Computed values

| Crystal | System | Theory | Remark | Ga-Cl distance at the transition state (a bond that the reaction forms) [Å] | Scissile Cl–H bond length in the transition structure [Å] | ν_imag(TS) (lower bound) [cm-1] |
|---|---|---|---|---|---|---|
| fluorinated β-Ga2O3(010), with 2.9 terminal F and 8.7 bridging F per nm² | etch step *GaF2 + HCl(g) → *GaF2-Cl + H (on 1 O) (HCl splitting its H-Cl bond), at a site with one Ga that starts bonded to F at 1.75, F at 1.99, O at 1.87, O at 1.87 and O at 2.05 Å, 1.37 nm² cell | r2SCAN+rVV10 | the surface is metastable, as it has a lower form | 2.43 | 1.45 | 560 |